{"formula": "In3AlN2As2", "sg": "Pm", "xc": "PET-MAD-S 1.6 (machine-learned potential)", "atomic volume [Å^3/atom]": 22.2}
{"formula": "SrMgSn2Se4", "sg": "Cmmm", "case": "+3% biaxial strain in the (100) plane", "xc": "PET-OMAD-S (machine-learned potential)", "strain energy [meV atom⁻¹]": 13.39, "average of the two in-plane principal stresses (tension taken as positive) [GPa]": 2.635}
{"formula": "TiIr2Al5", "sg": "I4/mmm, #139", "xc": "DFT (PBEsol)", "remark": "without LO-TO splitting", "highest phonon wavenumber at q = 0 (without LO–TO splitting) [cm⁻¹]": 364}
{"formula": "TaCuTe5", "sg": "Cmcm", "xc": "BEEF-vdW", "ΔH_f [eV per atom]": -0.16}
{"formula": "C5H5NO3S", "sg": "P21/c", "case": "at 1.5 GPa", "xc": "HSE06+D3", "distance from O to its farthest first-shell neighbor [Å]": 1.452, "ΔV/V [%]": -6.339}
{"formula": "Cu2AlGaO4", "sg": "R-3m, #166", "xc": "GAM", "C33 [GPa]": 433.1, "C44 [GPa]": 30.28, "Hill-averaged Poisson ratio": 0.310, "longitudinal sound velocity v_l (polycrystalline) [km/s]": 6.524, "polycrystalline transverse sound velocity [km/s]": 3.426, "elastic Debye temperature θ_D [K]": 510.2}
{"formula": "Li2Ta2SeTe3", "sg": "P3m1, #156", "case": "under 4 GPa", "xc": "TASK", "conduction-band effective mass [m_e]": 0.44}
{"formula": "LiTiHf2O6", "sg": "I4/m, #87", "xc": "DFT (r2SCAN)", "density of states N(E) averaged over approximately E_F ± 0.2 eV [states/eV per atom]": 0.373}
{"formula": "MoPt7", "sg": "P-6m2, #187", "xc": "EAM (force field)", "minimum optical phonon frequency ω_min at the Γ point (imaginary modes negative) [cm⁻¹]": 59.24}
{"formula": "Ge6Se5Te", "sg": "C2/m", "case": "-3% biaxial strain in the (010) plane", "xc": "DFT (r2SCAN)", "calculated E_gap [eV]": 0.00}
{"formula": "BaZn2Bi2", "sg": "P-3m1, #164", "xc": "DFT (PBEsol)", "remark": "doubtful: the cell is unstable against strain in DFT", "C11 [GPa]": 69.90, "C12 [GPa]": 25.50, "C13 [GPa]": 26.48, "C33 [GPa]": 62.05, "C44 [GPa]": -18.64}
{"formula": "CoNi12Ga3", "sg": "P4/mmm, #123", "xc": "MACE-MPA-0 (machine-learned potential)", "ΔH_f [eV per atom]": -0.21}
{"formula": "Cu2PbTe3", "sg": "Imm2, #44", "xc": "PBEsol+D3", "density of states N(E) averaged over approximately E_F ± 0.2 eV [states/eV per atom]": 0.561}
{"formula": "Mg2LiAlTe4", "sg": "I-42m, #121", "xc": "evGW0@PBEsol", "calculated E_g (direct) [eV]": 3.678}
{"formula": "cubic BaZrO3", "sg": "Pm-3m", "case": "-3% biaxial strain in the (110) plane, other dimensions held", "xc": "DFT-LDA", "calculated E_gap [eV]": 3.10, "measured": "unstrained BaZrO3 (cubic perovskite, Pm-3m): band gap 5.3 eV"}
{"formula": "V3S2Te4", "sg": "P3m1, #156", "case": "FM state", "xc": "r²SCAN+rVV10", "density of states N(E) averaged over approximately E_F ± 0.4 eV [states/eV per atom]": 0.445, "spin polarization around the Fermi energy [%]": 5.48, "maximum local spin moment [Bohr magnetons]": 1.302}
{"formula": "TaVSi", "sg": "P4/nmm, #129", "xc": "SevenNet-0 (machine-learned potential)", "minimum optical phonon frequency ω_min at the Γ point (imaginary modes negative) [cm⁻¹]": 83.78}
{"formula": "Mg3Hg2STe4", "sg": "R3m, #160", "xc": "DFT (r2SCAN)", "orientationally averaged effective hole mass (harmonic average) [m_e]": 0.239, "shear modulus (VRH average) [GPa]": 14.12, "Young's modulus E in the Hill approximation [GPa]": 37.96, "C11 [GPa]": 64.29, "C12 [GPa]": 31.31}
{"formula": "Mg2Cd2ZnTe5", "sg": "Cm", "xc": "MACE-MPA-0 (machine-learned potential)", "ΔH_f [eV per atom]": -0.65}
{"formula": "FeIr3", "sg": "Pm-3m", "case": "-0.8% uniaxial strain along [001]", "xc": "DFT (PBEsol)", "volumetric mass density [g/cm³]": 19.68, "average nearest-neighbour interatomic distance [Å]": 2.658, "distance from iron to the closest atom in its first coordination shell [Å]": 2.658, "distance from Fe to its farthest first-shell neighbor [Å]": 2.672, "average lateral strain [%]": 0.258, "measured": "unstrained FeIr3 (chengdeite, Pm-3m): density 19.3 g/cm³ (X-ray density)"}
{"formula": "urea phase IV (CH4N2O)", "case": "under 1 GPa", "xc": "HISS", "calculated E_gap [eV]": 7.94}
{"formula": "LiBSe2", "sg": "I-42d, #122", "case": "-1% uniaxial deformation along [001]", "xc": "rSCAN", "conduction-band effective mass [m_e]": 0.41}
{"formula": "La4AuAg2In", "sg": "R-3m, #166", "xc": "BEEF-vdW", "density of states N(E) averaged over approximately E_F ± 0.2 eV [states/eV per atom]": 1.069}
{"formula": "Mg4SnSiO8", "sg": "P3m1, #156", "case": "+1% uniaxial deformation along [1-100]", "xc": "PET-OMAD-S (machine-learned potential)", "atomic volume [Å^3/atom]": 11.3}